Calculated properties

compound	space group	method	elastic constant C33 [GPa]	elastic constant C44 [GPa]	Drude plasma energy (mean over directions) [eV]	Drude plasma energy (in the basal plane) [eV]	Drude plasma energy (along c) [eV]	resistivity times mean free path, ρλ (mean over directions) [10⁻¹⁶ Ω m²]
Ti3ZnAl2	P4/mmm	PBEsol	173.7	115.2	4.048	4.450	3.093	10.35